Computed values

HISS run on substitutional F at the O site in low-density amorphous InGaZnO4 (ρ = 4.75 g/cm³), O site originally coordinated by Ga (1.80 Å) and two Zn (1.91 and 2.10 Å) (remark: a learned potential made the glass; not checked against measurements; one site in one model) finished: O-vacancy filling reaction energy vs. ½F2 (q_empty = 0, q_filled = +1, E_F at CBM, favorable below zero) = -3.86 eV, O-vacancy filling reaction energy vs. ½F2 (q_empty = +2, q_filled = +1, E_F at CBM, favorable below zero) = -6.59 eV